- SrAlNbO₅ (space group C2/c): SevenNet-0 (machine-learned potential) bulk modulus 107 GPa
- MgZr₂N₃ (space group Pnma), (001) surface, 14.3 Å film: PET-MAD-S 1.6 (machine-learned potential) surface energy 2.62 J/m²
- lithium ozonide (space group Imm2), (010) surface, 12.4 Å film: HSE06 calculated band gap 0.00 eV
- Ca₃Mg₂Ga (space group Cmmm), (010) surface, 16.1 Å film: r2SCAN mean distance to the nearest neighbour 3.224 Å, distance between the film's outermost nuclei 13.77 Å, shortest distance between two atoms 3.099 Å
- Ca₃SnGe₅P₆ (space group Cm): HSE06 (remark: doubtful: it includes the strain energy of another functional's geometry) energy of mixing from CaGe2P2 and CaSn2P2 in the R-3m structure 5.701 meV/atom
- ZrNi₆Al (space group P4/mmm), neutral Zr vacancy (V_Zr), 32-atom cell, from the pure elements: r2SCAN formation energy 4.27 eV
- GeSiO4 (space group Cmmm), (010) surface, 9.2 Å film: HSE06 ionization potential 8.71 eV
- Sr₃TaGa₂O₉ (space group P3̄m1), Si replacing Ga (Si_Ga), 1 in 4: PBEsol density of states within about 0.4 eV of the Fermi level 0.319 states/eV per atom
- WMo₃S₃Te₅ (space group Pm), neutral S on the Te site (S_Te) (site 2 of 5), 24-atom cell, from the pure elements: LDA (remark: doubtful: it includes the strain energy of another functional's geometry) formation energy -0.82 eV
- In3GaSe3S (space group Pm), sheet, 1 layer: r2SCAN+D4 calculated smallest direct gap 2.101 eV
- Ti₂As (space group P31m), Mo replacing Ti (Mo_Ti) (11-fold site), 1 in 18: r2SCAN+D3(BJ)+SOC density of states within about 0.4 eV of the Fermi level 0.790 states/eV per atom
- WRu₃Ge₄ (space group R3), neutral Ge on the W site (Ge_W), 32-atom cell: HSE06 density of states within about 0.4 eV of the Fermi level 0.359 states/eV per atom
- Zr4InC2Se (space group P-6m2): HSE06 density of states within about 0.4 eV of the Fermi level 0.188 states/eV per atom
- Ba₂ZnIn (space group Fm3̄m): HSE06 density of states within about 0.2 eV of the Fermi level 0.730 states/eV per atom, mean Fermi velocity 5.060 10⁵ m/s
- Y3PdIn5 (space group P-62m): HSE06 calculated band gap 0.00 eV
- YNiAu (space group P2₁/c), (001) surface, 13.7 Å film: PBEsol work function 3.92 eV